Simulation summary

At the RPBE on rescaled rev-vdW-DF2 geometries level, scandium incorporated at one Al lattice site 1.1 Å beneath the Al3Ta(110) surface (Al-terminated) (remark: the same calculation in rev-vdW-DF2 missed its lab check on pure metals) shows a substitution energy (Sc taken from solid Sc, Al returned to solid Al) of 0.56 eV and a segregation energy (from the like site 4.0 Å deep, negative if this site is favored) of -0.15 eV.